Q: What does Boltzmann transport at a constant relaxation time (r2SCAN's bands fitted to HSE06's, with spin-orbit coupling) give for Ca2AlVO6 (calcium aluminum vanadium oxide) (P2_1/c) (temperature: 600, bands: hse06, doping: 21)?
A: The CRTA Seebeck coefficient α at a p-type doping level of 10²¹ cm⁻³ and 600 K is 250 μV/K, the hole transport effective mass at 600 K and a carrier density of 10²¹ cm⁻³ is 2.96 m0, the Nv*K* at 600 K for a hole density of 10²¹ cm⁻³ is 3.9, the maximum p-type power factor at 600 K (τ = 10 fs) is 59.8 μW/(cm K²), the maximum p-type power factor along the best axis at 600 K (τ = 10 fs) is 63.8 μW/(cm K²) and the p-type PF_best/PF_worst at 600 K and the optimal doping for the best axis is 1.1.